Computed values

## PdPt$_9$Zn$_2$ in P4/mmm
r2SCAN results
D(E$_F$): 0.80 per eV per atom

## YMg$_2$Pd$_2$ in I4/mmm
r2SCAN results
computed electronic band gap: 0.00 eV

## Co$_3$(P$_2$O$_7$)$_2$ in P2$_1$/c
r2SCAN+U results
maximum sphere-projected spin moment: 3.04 μB
mean spin-splitting energy over the uppermost 1 eV of the occupied bands: 0.012 eV
average spin splitting within 1 eV above the conduction band minimum: 0.003 eV
energy of the lowest competing magnetic order relative to the lowest altermagnetic order: 4.1 meV per magnetic atom

## CoPtGeAs in P3m1
HSE06 results
largest absolute integrated magnetization in any Co atomic sphere: 1.53 μB